DFT results

Compound & Symmetry & System & Theory & Remark & Result \\
\hline
ZrNbRuC (11$\bar{2}$0) surface & P$\bar{6}$m2 & film 4.7 angstroms in thickness & r²SCAN+SOC & - & work function φ 3.56 eV \\
CaLaAl$_2$Si$_2$ & P$\bar{3}$m1 & Na-for-Ca substitution, 1 in every 4 substituted & HSE06 & - & near-Fermi-level density of states (DOS, window half-width ≈ 0.4 eV) 0.350 states/eV per atom \\
RuIr3 & P63/mmc & (10-11) surface, 9.6 Å film & r²SCAN+SOC & - & surface energy γ 2.91 J m⁻² \\
Cu3AsS4 & P-43m & Fe substituting for As, 1 in 4 & r2SCAN & - & lattice parameter along the a axis 5.242 Å; average distance from the dopant site to its 4 nearest neighbors 2.258 Å; relative change in mean atomic volume -0.965 % \\
BeZnSn$_2$As$_4$ & I$\bar{4}$2m & - & PBEsol & - & formation energy from the elements -0.15 eV/atom \\
filled skutterudite Co$_4$SnSb$_{12}$ & - & - & rMGGAC & - & near-Fermi-level density of states (DOS, window half-width ≈ 0.4 eV) 0.301 states/eV per atom \\
BaAl$_2$Sn$_2$ & P4/nmm & neutral Sn antisite on the Al site (4-fold site), periodic cell with 30 atoms & r2SCAN & - & average outward breathing displacement of the defect's nearest neighbours 0.145 Å; largest atomic shift in the host crystal 0.157 Å \\
MnCo$_4$Ni$_4$ (100) surface & I4/mmm & film 3.7 angstroms in thickness & HSE06 & doubtful & total magnetic moment per atom 1.70 Bohr magnetons per atom \\